SrSnF6 (space group Fm-3m) by r2SCAN → elastic stiffness C11 138 GPa, elastic stiffness C12 8.8 GPa, elastic stiffness C44 5.8 GPa
Pr2NiO4 (space group I4/mmm) by r²SCAN+U → elastic stiffness C11 319 GPa, elastic stiffness C12 59.6 GPa, elastic stiffness C13 108 GPa, elastic stiffness C33 316 GPa, elastic stiffness C44 73.7 GPa, elastic stiffness C66 58.3 GPa
La-Ir-In-Ga compound LaIrIn₄Ga (space group P4/mmm) by r2SCAN → elastic stiffness C11 149 GPa, elastic stiffness C12 35.2 GPa, elastic stiffness C13 49.9 GPa, elastic stiffness C33 128 GPa, elastic stiffness C44 44.7 GPa, elastic stiffness C66 37.0 GPa
KBeInCl4 (space group P21/m) by r²SCAN+rVV10 → elastic stiffness C46 -0.3 GPa
barium titanium arsenide (BaTiAs₂) (space group Cmcm) by r²SCAN+rVV10 (remark: elastically unstable) → elastic stiffness C11 70.6 GPa, elastic stiffness C12 34.5 GPa, elastic stiffness C13 46.6 GPa, elastic stiffness C22 66.2 GPa, elastic stiffness C23 22.6 GPa, elastic stiffness C33 133 GPa
CaGa2Sb2 (space group R-3m) by r²SCAN+rVV10 → elastic stiffness C11 102 GPa, elastic stiffness C12 27.4 GPa, elastic stiffness C13 29.9 GPa, elastic stiffness C33 77.9 GPa, elastic stiffness C44 32.5 GPa, elastic stiffness C14 13.8 GPa
ErMo(CN)₈·4H₂O (space group P4/nmm) by r²SCAN+rVV10 → elastic stiffness C11 74.5 GPa, elastic stiffness C12 14.0 GPa, elastic stiffness C13 30.7 GPa, elastic stiffness C33 42.5 GPa, elastic stiffness C44 26.0 GPa, elastic stiffness C66 7.2 GPa
Ca-Zn-In compound Ca₃Zn₄In₂ (space group C2/m) by r2SCAN → elastic stiffness C44 37.9 GPa, elastic stiffness C55 26.2 GPa, elastic stiffness C66 37.1 GPa, elastic stiffness C15 -17.5 GPa, elastic stiffness C25 1.1 GPa, elastic stiffness C35 -14.3 GPa